magnesium rhodium germanide Mg3Rh3Ge (space group #166), substitutional In on the Mg site, 1 out of 12 | optB88-vdW | electronic DOS in a window of about ±0.4 eV centered on the Fermi energy: 0.300 states/eV per atom
strontium manganese copper arsenide Sr2MnCu3As4 (space group #115), substitutional Si on the As site (site 2 of 3), 1 out of 16 | DFT-PBEsol (remark: not the ground state) | electronic DOS in a window of about ±0.4 eV centered on the Fermi energy: 0.365 states/eV per atom | spin polarization near EF: -16.94 % | cell spin magnetic moment: 17.42 μ_B | maximum local spin moment: 3.693 μ_B
VMoRu intermetallic (space group #129) | DFT-PBEsol | electronic DOS in a window of about ±0.4 eV centered on the Fermi energy: 0.770 states/eV per atom
calcium magnesium nickel antimonide Ca2MgNi4Sb3 (space group #115), neutral Sb vacancy (5-fold site), calculated in a cell of 30 atoms | DFT-HSE06 | electronic DOS in a window of about ±0.4 eV centered on the Fermi energy: 0.425 states/eV per atom
scandium bismuth telluride Sc2BiTe (space group #160) | HSE03 | electronic DOS in a window of about ±0.4 eV centered on the Fermi energy: 0.533 states/eV per atom
TiCuAl4 (space group I4/mmm), Hf substituting for Ti, 1 in 4 | mBEEF | electronic DOS in a window of about ±0.4 eV centered on the Fermi energy: 0.714 states/eV per atom
RuCoCuAl (space group F-43m), Ag substituting for Ru, 1 in 8 | DFT-PBEsol | electronic DOS in a window of about ±0.4 eV centered on the Fermi energy: 1.072 states/eV per atom | spin polarization near EF: -37.11 % | cell spin magnetic moment: 10.81 μ_B | maximum local spin moment: 1.007 μ_B
SrZn3Ga9 intermetallic (space group #2) | DFT-PBEsol | electronic DOS in a window of about ±0.4 eV centered on the Fermi energy: 0.348 states/eV per atom
ordered Hf1.5Zr1.5NbN4 (space group #12) | DFT-PBEsol (remark: doubtful: it relaxed to a cell whose proportions differ from the given one's by over 8%) | electronic DOS in a window of about ±0.4 eV centered on the Fermi energy: 0.324 states/eV per atom
tin titanium selenide Sn2TiSe6 (space group #162) | r²SCAN+rVV10 | electronic DOS in a window of about ±0.4 eV centered on the Fermi energy: 0.380 states/eV per atom
PtNi3GeSi3 (space group #146), neutral Pt vacancy, calculated in a cell of 32 atoms | DFT-r2SCAN | electronic DOS in a window of about ±0.4 eV centered on the Fermi energy: 0.391 states/eV per atom
AlB2-type BaGa2 (space group P6/mmm) | DFT-PBEsol | electronic DOS in a window of about ±0.4 eV centered on the Fermi energy: 0.632 states/eV per atom
LaCr2Si2C (space group #123), substitutional Sb on the Cr site, 1 out of 8 | TASK | electronic DOS in a window of about ±0.4 eV centered on the Fermi energy: 0.473 states/eV per atom | spin polarization near EF: 27.98 % | cell spin magnetic moment: 13.68 μ_B | maximum local spin moment: 2.596 μ_B
Pd2AgSn intermetallic (space group #123), substitutional Cd on the Pd site (next to 8 Pd and 4 Sn), 1 out of 16 | DFT-PBEsol | electronic DOS in a window of about ±0.4 eV centered on the Fermi energy: 0.478 states/eV per atom
Rh3Co intermetallic (space group #194), neutral Co vacancy, calculated in a cell of 24 atoms | DFT-PBEsol | electronic DOS in a window of about ±0.4 eV centered on the Fermi energy: 1.422 states/eV per atom | spin polarization near EF: 6.68 % | cell spin magnetic moment: 15.45 μ_B | maximum local spin moment: 1.919 μ_B
strontium lanthanum platinum phosphide SrLaPt2P2 (space group #194), neutral interstitial Pt, calculated in a cell of 48 atoms | DFT-HSE06 | electronic DOS in a window of about ±0.4 eV centered on the Fermi energy: 0.219 states/eV per atom
ordered YTe0.5S0.5 (space group #194) | r²SCAN+SOC | electronic DOS in a window of about ±0.4 eV centered on the Fermi energy: 0.320 states/eV per atom
Mo4Cr3 (space group P6/mmm), neutral Cr vacancy, 28-atom cell | HISS | electronic DOS in a window of about ±0.4 eV centered on the Fermi energy: 0.534 states/eV per atom
RuIr3 (space group Pm-3m), Cu substituting for Ir, 1 in 24 | r²SCAN+rVV10 | electronic DOS in a window of about ±0.4 eV centered on the Fermi energy: 0.848 states/eV per atom
scandium cobalt nickel germanide ScCoNiGe2 (space group #119), neutral C interstitial defect, calculated in a cell of 25 atoms | DFT-r2SCAN | electronic DOS in a window of about ±0.4 eV centered on the Fermi energy: 0.408 states/eV per atom | spin polarization near EF: -6.14 % | cell spin magnetic moment: 7.131 μ_B | maximum local spin moment: 1.196 μ_B
Ir3Rh5 intermetallic (space group #25) | DFT-PBEsol | electronic DOS in a window of about ±0.4 eV centered on the Fermi energy: 1.150 states/eV per atom
TiCoPdGa intermetallic (space group #119), neutral Ti vacancy, calculated in a cell of 32 atoms | DFT-PBEsol | electronic DOS in a window of about ±0.4 eV centered on the Fermi energy: 0.531 states/eV per atom
Pt2CuAl intermetallic (space group #123), substitutional Si on the Al site, 1 out of 8 | DFT-HSE06 | electronic DOS in a window of about ±0.4 eV centered on the Fermi energy: 0.174 states/eV per atom
zirconium niobium carbide ZrNb3C3 (space group #160), neutral Zr vacancy, calculated in a cell of 28 atoms | DFT-PBEsol | electronic DOS in a window of about ±0.4 eV centered on the Fermi energy: 0.524 states/eV per atom